Computed values

According to PBE, a Ge dopant on a P site in ordered AlAs0.5P0.5 in P-4m2 (sublattice concentration 1/8) (remark: doubtful: it includes the strain energy of another functional's geometry) has a ΔE_sub of 2.23 eV.
At the r²SCAN level, a Co dopant on a Fe site in Al9Fe2Ba in P6/mmm (sublattice concentration 1/4) shows a ΔE_sub of -1.00 eV.
According to PET-OMAD-S (machine-learned potential), As substituting for Si (12-fold site) in TiSi2 in C2/c (1 in 20) has a ΔE_sub of 0.46 eV.
At the r²SCAN+rVV10 level, a Sn dopant on an Al site (next to 6 Al and 6 Nb) in AlNbTiC in P-6m2 (sublattice concentration 1/8) (remark: doubtful: it includes the strain energy of another functional's geometry) shows a ΔE_sub of 0.27 eV.
At the PBE level, a Sr dopant on a Ba site in cubic barium fluoride (sublattice concentration 1/8) shows a ΔE_sub of -0.02 eV.
At the r²SCAN level, a Li dopant on a Cu site in Al6CuIrMo in Cm (sublattice concentration 1/4) shows a ΔE_sub of 1.26 eV.
At the r²SCAN level, a Zr dopant on a vanadium site in VTaTi2Si4 in Pmm2 (sublattice concentration 1/4) shows a ΔE_sub of -0.25 eV.
According to PBEsol, an Y dopant on a Zr site (site 1 of 2) in ordered Hf0.25Zr0.75O2 in I-42m (sublattice concentration 1/12) has a ΔE_sub of 2.28 eV.
At the SCAN level, a Sn dopant on a P site (site 1 of 2) in AlGa2N2P in Cm (sublattice concentration 1/6) (remark: doubtful: it includes the strain energy of another functional's geometry) shows a ΔE_sub of 3.34 eV.
According to LDA, an In dopant on a Pb site in cotunnite (lead(II) chloride) (sublattice concentration 1/8) (remark: doubtful: it includes the strain energy of another functional's geometry) has a ΔE_sub of 1.29 eV.
According to MACE-MPA-0 (machine-learned potential), a Sb dopant on a Mo site in MoVN2 in P-6m2 (sublattice concentration 1/8) has a ΔE_sub of 5.06 eV.
According to PBEsol, a Nb dopant on a Mo site in Mo3KS3 in P63/m (sublattice concentration 1/12) has a ΔE_sub of -0.45 eV.